Computed values

HSEsol run on Ca2PbSnO6 in P21/c finished: theoretical energy gap = 2.76 eV
DFT (r2SCAN) run on Pt5SnP in P4/mmm, neutral Pt-site vacancy (VPt) (12-fold site), 28-atom supercell finished: N(E) within ~0.4 eV of EF = 0.317 states/eV per atom
DFT (r2SCAN) run on Zr2Ir6B in Fm-3m, (111) facet, film 13.9 angstroms in thickness finished: theoretical energy gap = 0.00 eV
hybrid DFT (HSE06) run on Ag3TiF7 in R3m finished: theoretical max. energy gap near EF = 3.651 eV, theoretical occupied-unoccupied gap = 3.651 eV
HISS run on RuZn4 in I4/m, Cd-on-Zn substitution (CdZn), 1 in every 20 substituted finished: N(E) within ~0.4 eV of EF = 0.187 states/eV per atom
hybrid DFT (HSE06) run on CaO2 (calcium dioxide), slab cut parallel to the (001) plane, roughly 14 Å in thickness, outermost Ca sites occupied by Sr finished: theoretical minimum vertical band gap = 3.364 eV
DFT (r2SCAN) run on NaGeF2Br in P21/m finished: conduction-band effective mass = 0.85 m₀
HLE16 run on Sn4PtS10 in P-3m1, neutral Sn vacancy (site 1 of 2), 45-atom cell (remark: doubtful) finished: cell spin magnetic moment = 2.001 μB, maximum site-projected spin moment = 0.606 μB